Calculated properties

DFT (r2SCAN) gives La3Nb4C7 (Immm) a volume per atom of 15.6 Å³ per atom.
DFT (r2SCAN) gives Ti₂MoReRh₂C₃ (R3m, No. 160) a net spin moment of 0.00 μ_B/atom.
DFT (r2SCAN) gives Ge₆N₇ (P6/m, No. 175) a mean specific surface energy of the Wulff polyhedron of 0.70 J/m^2, a fractional area of the dominant set of symmetry-equivalent faces on the Wulff polyhedron of 51 %, an equilibrium crystal shape (ECS) flatness of 1, an elongation of the Wulff shape of 2, a Wadell sphericity of the Wulff polyhedron of 0.88 and a formation energy of a 5 nm nanoparticle of 0.159 eV per atom.
DFT (r2SCAN) gives Ca₃AsTe (0 0 1) (I4/mmm, No. 139) a work function of 3.56 eV.
DFT (r2SCAN) predicts that Sr₃Cu₂O₆ (I4/mmm, No. 139) has a weight fraction released as O₂ in the first step of 2.2 %.
r2SCAN+rVV10 gives KBa₁₂Ir₄ (Im3̄, No. 204) a density of 5.08 g/cc, a cohesive energy Ec of 3.49 eV per atom and an electronic density of states at the Fermi level N(EF) of 0.90 per eV per atom.
DD-r2SCANH with spin-orbit coupling predicts that Pb₄SF₆ (R3̄m, No. 166) has an Eg^dir − Eg (DD-r2SCANH) of 0.00 eV.
DFT (r2SCAN) gives BeGe₂₀Si₁₀N₄₀ (0 0 1) (Pm, No. 6) a specific surface energy of 1.86 J/m^2.